Within rev-vdW-DF2, a two-dimensional (2D) nanosheet of 1T-platinum diselenide (5 ML) is found to have an electronic density of states near the Fermi level (within about 0.2 eV) of 0.192 states/eV per atom.
Within PBEsol, a (110) slab of rock-salt hafnium carbide in Fm-3m, cubic (6.5 Å thick film) is found to have an electronic density of states near the Fermi level (within about 0.2 eV) of 0.249 states/eV per atom.